At the r2SCAN+rVV10 level, potassium silver titanium sulfide (K2Ag2TiS4) in P1 shows an absorption edge at α = 10 μm⁻¹ of 2.231 eV, a reflectance at 589 nm of 22.49 %, a refractive index at a wavelength of 589 nm of 2.751, an extinction coefficient at 589 nm of 0.358, a refractive index at a wavelength of 193 nm of 1.860 and an extinction coefficient at 193 nm of 1.161.
According to PBEsol, intermetallic Au14CuIn in Amm2 has a D(E) averaged from about 0.4 eV below to about 0.4 eV above EF of 0.298 states/eV per atom.
At the r2SCAN+D3(BJ) level, a neutral S vacancy (site 2 of 4) in Pt2S2SeTe in Cm (36-atom cell) shows a mean radial displacement of the defect's first coordination shell (positive outward) of 0.006 Å and a largest atomic shift in the host crystal of 0.073 Å.
According to PBEsol, In5P4Sb in Imm2 has a theoretical energy gap of 0.00 eV.
According to PBEsol, a neutral Hf vacancy (V(Hf)) (site 4 of 4) in hafnium zirconium titanium nitride (Hf5ZrTi2N4) in P1 (periodic cell with 36 atoms) has a D(E) averaged from about 0.4 eV below to about 0.4 eV above EF of 0.540 states/eV per atom.
At the r²SCAN level, a neutral Nb-on-Ta antisite (next to 8 Ta) in TiTa5Nb2 in I4/mmm (32-atom cell) shows a D(E) averaged from about 0.4 eV below to about 0.4 eV above EF of 1.350 states/eV per atom.
At the SOGGA level, a neutral O interstitial in NaZr2TiF11 in C2/m (30-atom cell) shows a cell spin magnetic moment of 1.999 μ_B and a largest atomic spin magnetic moment of 0.955 μ_B.
According to AM05, the (100) face of manganese niobium oxide (MnNbO4) in I-4m2 (7.8 Å thin film) (remark: doubtful: it includes the strain energy of another functional's geometry) has a surface energy σ of 0.59 J/m^2.
According to r²SCAN, the RbCl2F(110) surface in P4/mmm (14.0 Å thin film) has an ionization potential of 6.46 eV.
At the HSE06 level, a neutral Y vacancy in Y4ZrN5 in I4/m (30-atom cell) shows a D(E) averaged from about 0.4 eV below to about 0.4 eV above EF of 0.001 states/eV per atom.
At the HSE06 level, the (11-20) face of hafnium titanium molybdenum nitride (HfTi2MoN4) in P-3m1 (4.4 Å thin film) shows a theoretical energy gap of 0.00 eV.
At the HSEsol level, the Ge2SbTe4(110) surface in C2/m (11.6 Å thin film) (remark: doubtful: it includes the strain energy of another functional's geometry) shows a surface energy σ of 0.24 J/m^2.
At the PBEsol level, MgCu2SiSSe3 in Cm (remark: doubtful) shows a low-frequency dielectric constant of 10.3.
According to r²SCAN, a neutral Se-on-As antisite in a sheet of MnAsSe4 (36-atom cell) has a work function Φ of 5.51 eV.
At the r²SCAN level, the intermetallic LaYAgAl(110) surface in F-43m (5.2 Å thin film) shows a surface energy σ of 0.95 J/m^2.
According to LDA, strontium lead telluride (SrPb2Te3) in P-3m1 (remark: doubtful: it includes the strain energy of another functional's geometry) has a formation energy from the elements of -0.79 eV atom⁻¹.